DFT results

ωB97M-V/SMD//B3LYP-D4 gives the aqueous cleavage of the Sn-O bond of Sn(CH3)(OH)2-OSn(OH)2CH3 (a cluster model of a tin-oxo resist) by HF (3 further explicit waters, etchant at 1 mol/L, an alternative to the lowest path found, a path on which the metal first binds the new group) (remark: this method missed its lab check; rough, as a constrained structure stands in for a saddle; the metal has fewer neighbors than in many solids, so may react far more easily than its film; the metal may hold too few waters; ωB97M-V's barriers on metals are below measured ones; forms with a further bridge, which can be much lower, were left out) a Gibbs energy barrier at 25 °C (largest rise from the reactants or any minimum reached first) of 51.8 kJ/mol.
transition-state theory on r2SCAN+rVV10 predicts that the reaction O-H* + Al(iBu)3 → O-Al(iBu)2* + isobutane (Al(iBu)3 = triisobutylaluminium) on methylated amorphous SiO2 (a model of SiOCH), with 2.8 Si-CH3 and 1.4 OH per nm² (1.45 nm² cell, gas at 10 Pa) (remark: this method missed its lab check on sticking probabilities; crowded by its periodic images; one patch of a glass that a learned potential made; the slab may have a lower form) has a log10 of the net rate per site in s⁻¹, ignoring competing reactions (150 °C) of 4.3, a log10 of the net rate per site in s⁻¹, ignoring competing reactions (250 °C) of 4.2, a log10 of the net rate per site in s⁻¹, ignoring competing reactions (350 °C) of 4.1 and a log10 of the net rate per site in s⁻¹, ignoring competing reactions (450 °C) of 3.8.
ωB97X-D3(BJ) gives gaseous HfPhCl3⁺ (doublet, cation of: trichloro(phenyl)hafnium) a Hirshfeld charge on the Hf atom of 0.72 e, a Hirshfeld charge on the phenyl ligand of 0.58 e, a Hirshfeld charge on each Cl atom of -0.10 e, a Hirshfeld spin population on the Hf atom of 0.08, a Hirshfeld spin population on the phenyl ligand of 0.90 and a Hirshfeld spin population on each Cl atom of 0.00.
RPBE ΔSCF on r2SCAN+rVV10 geometries gives an N atom (in C4H13AlN; bonded to 3 C and Al) of reacted AlH3(NEtMe2) (split into C4H13AlN (on Cu) and H (on Cu)) on pristine Cu(111) (coverage 1.14 × 10¹⁴ cm⁻²) (remark: not checked against measurements; other products may be lower; the hole is probably overscreened in this small cell) a core-level N 1s binding-energy shift (relative to N bonded to 3 C and Al in gaseous AlH3(NEtMe2), after adding the adsorbate-free surface's work function) of -0.42 eV.
rev-vdW-DF2//PBE0-D3(BJ) predicts that the gas-phase reaction Pt(CH3)2(CO)2 → Pt(CH3)(CO)2 + CH3 (remark: not checked against measurements) has a reaction enthalpy at 298 K of 254.9 kJ/mol.
r2SCAN on HSE06 geometries predicts that a hydrogen interstitial complexed with an oxygen-site vacancy in α-Al$_2$O$_3$ in R-3c (charge 0, spin 1/2, about C1 symmetry, nucleus: Al with 5 O at 1.87 to 2.02 Å, with the most spin) (remark: this charge is never the stable one; the isotropic part lacks core polarization) has an isotropic ²⁷Al hyperfine coupling a of 817 MHz and an axial ²⁷Al hyperfine coupling b (A∥ = a + 2b) of 30.4 MHz.
PBEsol gives the square-microfaceted, densely packed step (type A) on the (111) surface, terminated by N atoms, of cubic TiN in Fm-3m (unreconstructed single-layer step, vicinal (112) surface, terrace width 6.9 Å, most stable edge termination in PBEsol at mid-range chemical potentials, lowest-coordinated atom 3-fold N, deficit of 0.33 N atoms per period relative to bulk plus terraces) a lowering of the step energy by relaxation (per period) of -1187 meV, a number of missing neighbours per period (within 2.53 Å, beyond the terraces') of 0.0, a step period of 2.98 Å and a step height of 2.43 Å.
r2SCAN ΔSCF on r2SCAN+rVV10 geometries gives a C atom (in C8H13Pt; bonded to H and 2 C, and to 3 Mo of the surface; one of 2 alike) of the adsorbed product of the step Pt(MeCp)Me3 → Pt(MeCp)Me2* + Me* on bare Mo(110) (coverage 0.89 per nm²) (remark: not checked against measurements; the product may have lower forms) a core-level C 1s binding-energy shift (relative to C bonded to H, 2 C and Pt in gaseous Pt(MeCp)Me3, 1.43, 1.43 and 2.33 Å from its heavy neighbours, after adding the adsorbate-free surface's work function) of -1.05 eV, an initial-state part of the C 1s shift (relative to C bonded to H, 2 C and Pt in gaseous Pt(MeCp)Me3, 1.43, 1.43 and 2.33 Å from its heavy neighbours, after adding the adsorbate-free surface's work function) of 1.48 eV and a final-state (screening) part of the C 1s shift (relative to C bonded to H, 2 C and Pt in gaseous Pt(MeCp)Me3, 1.43, 1.43 and 2.33 Å from its heavy neighbours, after adding the adsorbate-free surface's work function) of -2.53 eV.
r²SCAN predicts that P-doped Si$_3$Ge (P-4m2, 6.25% of Ge sites substituted, 7.5×10²⁰ cm⁻³) (long-range-ordered alloy, regularly spaced neutral dopants, constrained to the pristine r2SCAN cell, no SO coupling) (remark: the same calculation in HSE06 missed its lab check) has a calculated change in the band gap on doping (between the host-like band edges) of -0.007 eV.
optB88-vdW//rev-vdW-DF2 predicts that BH2 adsorbed on Ni(111) (remark: the same calculation in rev-vdW-DF2 missed its lab check) has a formation energy (against BH3(g) and H2(g)) of -1.67 eV.
rev-vdW-DF2 predicts that the reaction SiFI2* → SiFI* + I* on Si-terminated IrSi(011) (axes b < a < c) (remark: the saddle has no imaginary mode on a rigid slab) has a Si-I distance in the transition state (breaking bond) of 2.78 Å, a net Bader charge on the adsorbate in the transition state of 0.19 e and a zero-point correction to the forward barrier of -0.01 eV.
harmonic transition-state theory on optB88-vdW//rev-vdW-DF2 gives the reaction N2H4* → NH2NH* + H* on Ru(0001) precovered with 0.6 cymene per nm² (1.59 nm² cell, cymene: p-cymene) (remark: the same calculation in rev-vdW-DF2 missed its lab check on clean surfaces' barriers) a log10 of the forward rate constant in s⁻¹ (200 °C) of 6.4, a log10 of the forward rate constant in s⁻¹ (300 °C) of 7.6, a log10 of the forward rate constant in s⁻¹ (400 °C) of 8.5 and a log10 of the backward rate constant in s⁻¹ (300 °C, per site at unit coverages) of 0.5.
PBE0-D3(BJ) on r2SCAN+rVV10 geometries gives one Ar atom in amorphous AlN network (most stable location in one simulation box, center-to-nearest-atom distance in undisturbed glass: 2.19 Å, shortest contact: Ar···N 2.46 Å) (remark: not checked against measurements; a learned potential made the glass) a solution energy (from the free gas, negative if bound) of 3.13 eV.
HSE06 predicts that a C dangling bond (backed by three Si, a C adatom over a second-layer C) with N in place of the C near the interface of SiO2 on the polar faces of 4H-SiC (0.4 Å into the amorphous SiO2 from interface 1, the Si face, (0001), of 4H-SiC against SiO2) (remark: one site in one model; this method missed its lab check) has an isotropic Si-29 hyperfine coupling of the atom with the most spin (charge state -1) of -532.5 MHz.
optB88-vdW//rev-vdW-DF2 gives Al(CH3CH(CH2)CH3)2(CH2CHCH2) adsorbed on Al/Rh-terminated RhAl(110) (remark: the same calculation in rev-vdW-DF2 missed its lab check; a bond is so stretched that an adsorbate may be little more than its pieces) an adsorption energy (negative if bound) of -2.65 eV and a formation energy (against Al(s), CH4(g) and H2(g)) of 5.58 eV.
r2SCAN+rVV10 predicts that a shorted metal-ferroelectric-metal structure of Pca2_1 Hf$_{0.5}$Zr$_{0.5}$O$_2$(001) with Mo(110) as top and bottom electrodes (8 cation planes thick, ordered alloy, bcc Mo strained to fit the film, abrupt single-domain model, polarization counted from cubic fluorite, with Al in place of all the outermost cations and 1/2 O removed for each outermost cation at its top interface, polarized toward the top interface, planes counted from the interface that the polarization points away from) (remark: not checked against measurements) has an out-of-plane polar cation-anion offset in cation plane 2 of 0.25 Å, an out-of-plane polar cation-anion offset in cation plane 3 of 0.26 Å, an out-of-plane polar cation-anion offset in cation plane 4 of 0.26 Å, an out-of-plane polar cation-anion offset in cation plane 5 of 0.27 Å, an out-of-plane polar cation-anion offset in cation plane 6 of 0.27 Å and an out-of-plane polar cation-anion offset in cation plane 7 of 0.26 Å.